Calculated properties

PBEsol gives HfZrCN (space group R3m) (-0.8% biaxial strain in the (0001) plane) a volume of 11.9 Å³/atom. AM05 predicts that SrCaHf2O6 (space group Fm-3m) (on the lattice of SrCaTi2O6) has a hole mass (harmonic mean over directions) of 0.525 m_e. PBE gives AlMn2Nb (space group Fm-3m) (moments aligned ferromagnetically) a density of states within about 0.4 eV of the Fermi level of 0.745 states/eV per atom, a spin polarisation near the Fermi level of -78.95 % and a largest spin moment on one atom of 1.179 μB. PBEsol gives GaInO3 (space group R-3) (-0.8% [1-100] uniaxial strain) an electron effective mass of 0.17 m_e. MACE-MPA-0 (machine-learned potential) predicts that Al2LaO6Y (space group P-3m1) has a volume of 12.9 Å³/atom. LDA gives Y3ScO6 (space group R3) (+1% biaxial strain in the (10-10) plane, other dimensions held) (remark: doubtful) a hole mass (harmonic mean over directions) of 2.788 m_e. MACE-MPA-0 (machine-learned potential) gives Pd2Ni2GeSi (space group P-6m2) (remark: without LO-TO splitting) a highest zone-center phonon of 296 cm-1. PBEsol predicts that LiBS2 (space group P3m1) (+1% uniaxial strain along [0001]) has a computed smallest direct gap of 1.342 eV.